Computed values

Interstitial Co in monoclinic HfO2 (P21/c) (net spin 0 μB at charge -1 and 1 μB at charge -2) was studied in r2SCAN (remark: a lower electronic state was found; one charge is never the lowest (negative U); one vibration describes it poorly; one charge would lose its carrier to a band; such values missed their lab check), where its Huang–Rhys factor on the q = -1 potential energy surface, starting from the q = -2 structure equals 79, its energy of the effective phonon mode at charge -1, 1D configuration coordinate for the -1/-2 transition equals 40 meV and its energy of the effective phonon mode at charge -2, 1D configuration coordinate for the -1/-2 transition equals 26 meV.
The hydrogen interstitial (H_i) in low quartz (silica) (spin state with total moment 0 μB for defect charge +1 and 1 μB for defect charge 0) was studied in HISS (remark: one charge is never the lowest (negative U); one vibration describes it poorly; from an extrapolated curve; such values missed their lab check), where its Huang–Rhys factor on the q = 0 potential energy surface, starting from the q = +1 structure equals 120.